DFT results

N on O's site next to Zr on La's site in hexagonal La2O3 in P-3m1 (charge +1, spin 1/2, on the O site with 6 La at a mean 2.73 Å, about C1 symmetry, nucleus: La with 6 O at 2.36 to 2.76 Å and 1 N at 2.81 Å, 2.81 Å from the atom with the most spin) was studied in r2SCAN on HSE06 geometries (remark: this charge is never the stable one; the isotropic part lacks core polarization), where its ¹³⁹La isotropic hyperfine coupling constant equals 24.7 MHz and its b(¹³⁹La) (A∥ = a_iso + 2b) equals 14.7 MHz.